Calculations on the band of the symmetric C-H stretch of CH2 bonded to C and N (2 modes per cell) at the reacting site after the step O-H* + SiMe3(NEt2) → O-SiMe2(NEt2)* + CH4 on amorphous SiO2 with 4.1 OH per nm² (1.5 nm² cell) with DFT-PBEsol (remark: not checked against measurements; one small patch, and a learned potential made the glass; the product may have lower forms; rough, from few k-points) yield an IIR per cell (in-plane, x + y) of 49 km/mol.